First-principles data

Rb2 Se2 Si1 Te1 (space group No. 12) by HSE06 => calculated smallest valence-to-conduction band separation at the same k-point 2.65 eV, calculated band-gap energy (incl. SOC) 2.32 eV, calculated min. direct gap (incl. SOC) 2.49 eV